{"compound": "LaSi2", "space_group": "I41/amd", "system": "stoichiometric crystal", "method": "PBEsol + transition-state theory with r2SCAN vibrations", "remark": "the same calculation in r2SCAN missed its lab check on diffusion in compounds; leaves out a mechanism that could be faster; a lower path may exist", "activation energy for net-transport (non-tracer) diffusion of Si along the c axis at 300 °C [eV]": 1.38, "log₁₀(D_c / cm² s⁻¹) for net Si transport at 100 °C (non-tracer)": -19.9, "log₁₀(D_c / cm² s⁻¹) for net Si transport at 300 °C (non-tracer)": -13.5, "log₁₀(D_c / cm² s⁻¹) for net Si transport at 400 °C (non-tracer)": -11.7}
{"compound": "the aqueous cleavage of the Al-Sb bond of Al(OH)2(H2O)-SbH2 (a cluster model of AlSb) by acid hydrolysis with H3O⁺", "system": "3 further explicit waters, etchant at 1 mol/L, hydrolysis", "method": "ωB97M-V/SMD//B3LYP-D4", "remark": "this method missed its lab check; the change with temperature is unreliable; the metal has fewer neighbors than in many solids, so may react far more easily than its film; the metal may hold too few waters; ωB97M-V's barriers on metals are below measured ones", "free energy of activation ΔG_act (80 °C, max. rise from reactants or any prior minimum) [kJ mol⁻¹]": 37.4, "log10 of the pseudo-first-order Eyring rate constant per bond in s⁻¹ at 80 °C and 1 mol/L etchant": 7.3, "free energy of activation ΔG_act (160 °C, max. rise from reactants or any prior minimum) [kJ mol⁻¹]": 55.5, "log10 of the pseudo-first-order Eyring rate constant per bond in s⁻¹ at 160 °C and 1 mol/L etchant": 6.3}
{"compound": "HfZrO4", "space_group": "Pc", "system": "Ti on Hf's site, polar orthorhombic phase, Hf and Zr in alternate (001) planes, charge +2, spin 1, about C1 symmetry, nucleus: Hf with 7 O at 2.11 to 2.22 Å, 3.28 Å from the atom with the most spin", "method": "r2SCAN on HSE06 geometries", "remark": "hardly checked against measurements for such a metal; a lower, rearranged state exists; the isotropic part lacks core polarization", "¹⁷⁷Hf Fermi contact hyperfine interaction [MHz]": -7.33, "axial part (A∥ − A_iso)/2 of the ¹⁷⁷Hf hyperfine tensor [MHz]": -0.28}
{"compound": "isolated Ru adatom on a pseudomorphic Zn monolayer on Cu(100)", "method": "DFT (PBEsol)", "remark": "the same calculation in r2SCAN+rVV10 missed its lab check on metal adatoms; the adatom is metastable, as it's lower once it enters or rearranges the surface; the adatom is partly embedded, or the surface buckles under it; functionals disagree on its spin; the added element's arrangement is assumed", "E_b of the adatom relative to the free atom (negative = bound) [eV]": -5.198}
{"compound": "cubic diamond (C)", "system": "substitutional platinum", "method": "HSE06 hybrid DFT", "remark": "not converged with the cell's size; spin-orbit coupling matters here, and is left out; less sure for a partly filled d or f shell; the host's gap may be too narrow", "(0/−) defect level above the top of the valence band [eV]": 3.73, "(0/−) defect level below the bottom of the conduction band [eV]": 1.57}
{"compound": "polar orthorhombic (Pca21) ZrO2", "system": "(001) film at -1% biaxial strain, lowest unconstrained path found for polarization reversal in 32 formula units", "method": "HSE06 on r2SCAN+rVV10 geometries", "remark": "not checked against measurements", "polarization switching barrier [meV per formula unit]": 34.8}
{"compound": "bare Pt(111)", "system": "HfCl4 adsorbed on a full inhibitor layer of acetylacetone (enol) (bound by Hacac → C5H7O2* + ½ H2; 2.4 per nm²), 1.67 nm² cell, gas at 10 Pa", "method": "transition-state theory on optB88-vdW//r2SCAN+rVV10", "remark": "not checked against measurements; with estimated vibrations", "common logarithm of the fraction of sites occupied by the intact molecule at equilibrium at 250 °C, disregarding reactions": -4.1}
{"compound": "dissociation of adsorbed cyclo[C(CHCH2)CHCHCHCH] into cyclo[C(CHCH)CHCHCHCH]* and H* on Ir(211)", "method": "harmonic transition-state theory on optB88-vdW//rev-vdW-DF2", "remark": "the same calculation in rev-vdW-DF2 missed its lab check on barriers", "log10 of the forward rate constant in s⁻¹ at 200 °C": 5.8, "log10 of the forward rate constant in s⁻¹ at 300 °C": 7.0, "log10 of the forward rate constant in s⁻¹ at 400 °C": 7.9, "common logarithm of the rate constant of the back reaction in s⁻¹ per site, at 300 °C and unit coverages": 7.8}
{"compound": "Si substituting for Ti at the coincidence interface of C54 TiSi2(001) with Ti-terminated TiN(111)", "system": "one antisite atom per 1.38 nm², matched at 7:19 surface cells, rotated by 4.2°, TiN strained by -3.1% and -3.6%, with a the shortest axis and c the longest", "method": "r2SCAN meta-GGA", "remark": "not checked against measurements; an idealized interface, with no sites tried inside the TiN; the host has moments that may be an artifact; the interface was relaxed in a higher electronic state", "minimum segregation energy over all sites, relative to a substitutional site in bulk TiSi2 (negative if bound) [eV]": -3.30}
{"compound": "V_O–S complex near the a-SiO2/a-InGaZnO4 interface, model 2", "system": "2.3 Å into the amorphous InGaZnO4 from interface 1", "method": "HSE06 hybrid DFT", "remark": "one site in one model", "net spin magnetic moment in charge state +1 [μ_B]": 1, "minimum bond length at the S atom (S–Ga bond), charge state +1 [angstrom]": 2.32, "Q(S) from IAO analysis, charge state +1 [e]": -0.26, "largest Hirshfeld atomic magnetic moment, on S, in charge state +1 [μ_B]": 0.45}
{"compound": "pseudomorphically strained Pd thin film on an adsorbate-free TaC(100) substrate", "method": "r2SCAN+rVV10", "remark": "this method missed its lab check on wetting; this method wrongly makes the bulk metal magnetic", "differential formation energy per atom of monolayer 1, unstrained bulk metal reference (wetting if negative) [eV]": 0.28, "energy per atom to add ML 2, referenced to strain-free bulk metal [eV]": 0.09, "energy per atom to add ML 3, referenced to strain-free bulk metal [eV]": 0.07, "γ(1 ML/substrate) − γ(bare substrate), with μ_metal = E_bulk [J/m^2]": 0.45}
{"compound": "InGaZnO4 in the amorphous phase", "system": "In atom (bonded to 6 O; to 5 O without the defect; 3.55 Å from the defect) at an O vacancy (charge +2; the missing O was bonded to 2 In and 1 Zn; nearest metals In at 2.2 Å, Ga at 2.4 Å, Zn at 2.7 Å, Ga at 3.0 Å and In at 3.0 Å)", "method": "LAK on r2SCAN geometries", "remark": "such values missed their lab check, which had only other elements; a learned potential made the glass", "quadrupole coupling constant C_Q of ¹¹⁵In [MHz]": -154}
{"compound": "α-cristobalite SiO2(101) with a single-silanol density of 4.9 nm⁻², after 3.7 nm⁻² of OH were swapped for Cl", "system": "1.63 nm² cell", "method": "rev-vdW-DF2//r2SCAN+rVV10", "ΔE_vac vs. the unmodified surface (referenced to the potential deep in the slab) [eV]": 0.48}
{"compound": "4H-SiC", "system": "titanium interstitial, net spin 0 μB at charge +4 and 1 μB at charge +3", "method": "HSE06 hybrid DFT", "remark": "an unsure charge correction", "(4+/3+) defect level above the top of the valence band [eV]": 0.18, "(4+/3+) defect level below the bottom of the conduction band [eV]": 2.96}
{"compound": "AlN", "space_group": "P63mc", "system": "wurtzite structure, in biaxial tension in (0001), equal strains in the plane, free along its normal", "method": "r2SCAN meta-GGA", "length of the most stretched Al–N bond at 7% biaxial strain [angstrom]": 1.969, "length of the most stretched Al–N bond at 7.5% biaxial strain [angstrom]": 1.971, "length of the most stretched Al–N bond at 7.8% biaxial strain [angstrom]": 1.970, "length of the most stretched Al–N bond at 8% biaxial strain [angstrom]": 1.936}
{"compound": "Al/Ir-terminated IrAl(110) with one Ir atom 0.3 Å below the surface replaced by Cu", "method": "RPBE on rescaled rev-vdW-DF2 geometries", "remark": "the same calculation in rev-vdW-DF2 missed its lab check on pure metals", "formation energy of substitutional Cu on the Ir site (referenced to the elemental solids) [eV]": 0.74, "E_seg (vs. equivalent site 4.4 Å deep, negative when this site is preferred) [eV]": -0.73}